* CdHg3O4 (cadmium mercury oxide) [Pm]: r2SCAN+D3(BJ) (remark: doubtful: the cell and its end members may not have kept one structure) mixing energy relative to HgO and CdO in the Pnma structure 44.07 meV per atom
* CdHgO2 (cadmium mercury oxide) [Pmmn]: DFT-LDA (remark: doubtful: it includes the strain energy of another functional's geometry) mixing energy relative to HgO and CdO in the Pnma structure 75.20 meV per atom